| Crystal | System | Method | Remark | Result |
|---|---|---|---|---|
| a free-standing (101) film of 8 cation layers cut from polar orthorhombic (Pca21) Hf0.5Zr0.5O2 | polar axis c, Hf and Zr in alternate planes, with 3 H2O taken up on each face per 37 Å² cell | r2SCAN+rVV10 | not checked against measurements; includes the effect of the field from its faces' net charge; it may have no barrier to the lower form; only metastable | excess energy per surface area (mean of both faces, relative to the crystal and free H2O at 0 K) 0.105 J/m²; energy relative to the bulk monoclinic (P21/c) phase and free H2O at 0 K 68.9 meV per cation; energy above the lowest structure found for this film 28 meV per cation |
| a free-standing (001) film of 4 cation layers cut from non-polar orthorhombic (Pbcn) ZrO2 | indexed on a 5.0 × 5.6 × 5.2 Å cell, bare | r2SCAN+rVV10 | not checked against measurements; the Pbcn crystal isn't quite a minimum; the film left that phase as it relaxed, and what it became depends on the search | excess energy per surface area (mean of both faces, relative to the crystal) 1.696 J/m²; energy relative to the bulk monoclinic (P21/c) phase 889.8 meV per cation; magnitude of the difference between its faces' vacuum levels 0.00 eV |
| vacuum-separated HfO<sub>2</sub> (001) slab containing 2 cation planes and constructed from the non-centrosymmetric orthorhombic structure (space group Pca2_1) | polar axis c, bare, faces named by its polarization as cut | r2SCAN+rVV10 | not checked against measurements; the film left that phase as it relaxed, and what it became depends on the search | excess energy per surface area (mean of both faces, relative to the crystal) 1.707 J/m²; energy relative to the bulk monoclinic (P21/c) phase 1440.9 meV per cation; vacuum level at the polarization's positive face minus that at its negative face 0.00 eV |